## wurtzite ZnO co-doped with Li (8.33% of cation sites) and Sc (8.33% of cation sites), stress-free, one quasi-random Zn40Li4Sc4O48 cell, single domain
r2SCAN+rVV10 results
remark: not checked against measurements
piezoelectric constant e33: 1.40 C/m²
piezoelectric constant e31: -0.71 C/m²
piezoelectric constant e15: -0.46 C/m²
e31,f: -1.62 C/m²

## cation-codoped polar orthorhombic Hf0.5Zr0.5O2 containing Ga (12.5% of cation sites) and Nb (12.5% of cation sites), stress-free, one quasi-random Hf12Zr12Ga4Nb4O64 cell, single domain, axis 1 the long one and 3 along the polarization as counted from fluorite
r²SCAN results
remark: not checked against measurements; the polar phase is strongly distorted; functionals disagree widely
piezoelectric constant e33: -3.68 C/m²